Calculated properties

With r²SCAN+rVV10, we obtain for Mo5S2Se6Te2 (No. 156) a formation energy of -0.5 eV/atom.

Calculations on ScTaAg8 (No. 83) with PBEsol yield a formation energy of 0.0 eV/atom.

With SCAN+rVV10, we obtain for SrPb2Br5Cl (No. 8) (remark: doubtful: it includes the strain energy of another functional's geometry) a formation energy of -1.6 eV/atom.

Calculations on BiSbS2Te (No. 10) with LDA yield a formation energy of -0.2 eV/atom.

With optB86b-vdW, we obtain for Mg2CdZn2S5 (I-4m2) a formation energy of -1.1 eV/atom.

With rev-vdW-DF2, we obtain for Sn2GeSi5 (No. 160) a formation energy of 0.2 eV/atom.

Calculations on Ge4SSe2Te (No. 160) with rSCAN (remark: doubtful: it includes the strain energy of another functional's geometry) yield a formation energy of -0.1 eV/atom.

With r2SCAN, we obtain for Mg7ZnGe4 (No. 215) a formation energy of -0.3 eV/atom.

With PBEsol, we obtain for YSc2AlN4 (No. 166) a formation energy of -1.7 eV/atom.

With PBEsol, we obtain for CsIn2 (No. 74) a formation energy of -0.1 eV/atom.

With HSE06, we obtain for Zr4AgSnC2 (No. 187) (remark: doubtful: it includes the strain energy of another functional's geometry) a formation energy of -0.7 eV/atom.

With PBEsol, we obtain for Ba2TiSnS6 (No. 225) a formation energy of -1.3 eV/atom.

With HSE06, we obtain for SrZn2GeP (No. 107) (remark: doubtful: it includes the strain energy of another functional's geometry) a formation energy of -0.4 eV/atom.

Calculations on SrCu3S3O (No. 6) with r²SCAN+D3(BJ)-ATM yield a formation energy of -0.8 eV/atom.

With PBEsol, we obtain for Mg2CdZnO4 (No. 38) a formation energy of -1.9 eV/atom.

Calculations on Pd3Nb2O8 (No. 2) with r2SCAN yield a formation energy of -1.7 eV/atom.